First-principles data

compound; system; theory; remark; result
substrate-free HfO2 film with a thickness of 8 cation layers, cut parallel to the (110) plane of the polar Pca21 crystal; c as the polar axis, uptake of 4 H2O per surface in a 36 Å² cell; one-shot HSE06 on r2SCAN+rVV10 orbitals and geometries; "not checked against measurements; some molecules are loosely bound and turn easily; sensitive to the arrangement of H; the k-mesh can miss a band edge"; "ionisation energy (mean of both faces) 7.55 eV; electron affinity (mean of both faces) 1.22 eV; calculated band gap (counting any surface states) 6.33 eV"
freestanding (110)-oriented tetragonal ZrO2 (P42/nmc) thin film with a thickness of 6 cation layers; Miller indices refer to a 3.6 × 3.6 × 5.2 Å cell, 1 O per 26 Å² cell on each surface replaced by 2 Cl each; HSE06 on r2SCAN+rVV10 geometries; "not checked against measurements; it may have no barrier to the lower form; only metastable; the k-mesh can miss a band edge"; "ionisation energy (face with the higher vacuum level) 8.35 eV; ionisation energy (face with the lower vacuum level) 8.33 eV; electron affinity (face with the higher vacuum level) 4.07 eV; electron affinity (face with the lower vacuum level) 4.05 eV; calculated band gap (counting any surface states) 4.28 eV"
cubic MgO (100) slab model (rock salt, Fm-3m, 8 cation layers, no substrate); 2×2 cell, with 2 × (O replaced by 2 F) on each face per 35 Å² cell; one-shot HSE06 on r2SCAN+rVV10 orbitals and geometries; "this method missed its lab check; the k-mesh can miss a band edge"; ionisation energy (from the bulk band edge, mean of both faces) 7.29 eV
free-standing Hf0.5Zr0.5O2 slab (parent phase: monoclinic P21/c, orientation: (010), cation layers: 6); layered Hf/Zr ordering, 3 adsorbed H2O per face, 27 Å² surface cell; HSE06 on r2SCAN+rVV10 geometries; "this method missed its lab check; some molecules are loosely bound and turn easily; sensitive to the arrangement of H; the k-mesh can miss a band edge"; "ionisation energy (from the bulk band edge, face with the higher vacuum level) 6.54 eV; ionisation energy (from the bulk band edge, face with the lower vacuum level) 6.46 eV"